{"compound": "KRbSe5", "space_group": "Cm", "system": "neutral vacant Se site (VSe) (5-fold site), vs. pure elements, 28 atoms/cell", "method": "r2SCAN+D3(BJ)", "formation energy [eV]": 0.54}
{"compound": "Ba3CrN3", "space_group": "P63/m", "system": "(0001) surface, 10.8 Å film", "method": "DFT-r2SCAN", "ionization potential [eV]": 2.11}
{"compound": "In8P7N", "space_group": "P3m1", "method": "DFT-PBEsol", "mixing energy relative to InN and InP in the P63mc structure [meV atom⁻¹]": 44.23}
{"compound": "Hf3N", "space_group": "P6322", "system": "neutral vacant N site (VN), supercell size: 24 atoms, chemical potential limit: Hf-rich", "method": "PET-OMat-S (machine-learned potential)", "formation energy [eV]": -0.07}
{"compound": "Ni6In2C", "space_group": "Fm-3m", "system": "neutral C interstitial, 36-atom cell, from the pure elements", "method": "DFT (LDA)", "remark": "doubtful: it includes the strain energy of another functional's geometry", "formation energy [eV]": 0.66}
{"compound": "Ga5NPAs3(100) surface", "space_group": "Imm2", "system": "film thickness 7.6 Å", "method": "DFT-HSE06", "conduction band minimum below the vacuum level [eV]": 4.32}
{"compound": "RhTa5", "space_group": "Cmmm", "system": "neutral vacant Ta site (VTa) (next to 8 Ta), 36-atom supercell", "method": "DFT-r2SCAN", "electronic density of states near the Fermi level (within about 0.4 eV) [states/eV per atom]": 0.770}
{"compound": "Sb2SeTe2", "system": "sheet", "method": "DFT-r2SCAN", "conduction band minimum below the vacuum level [eV]": 4.55}
{"compound": "LiBaP", "space_group": "P-6m2", "system": "neutral Li vacancy, 54-atom cell, from the pure elements", "method": "DFT-PBEsol", "formation energy [eV]": 1.67}
{"compound": "Pd4Pt3Hf(010) surface", "space_group": "Immm", "system": "film thickness 6.0 Å", "method": "SevenNet-l3i5 (machine-learned potential)", "γ_surf [J/m²]": 1.60}
{"compound": "C3Se2Cl4", "space_group": "P21/m", "system": "neutral vacant Cl site (VCl) (site 3 of 3), vs. pure elements, 36 atoms/cell", "method": "r2SCAN+rVV10", "formation energy [eV]": 2.82}
{"compound": "Ga3Al2P5", "space_group": "Imm2", "system": "(100) surface, 3.9 Å film", "method": "DFT-HSE06", "nearest-neighbor distance averaged over all atoms [Å]": 2.284, "slab thickness between the outermost nuclei [Å]": 2.300, "minimum interatomic distance [Å]": 2.282}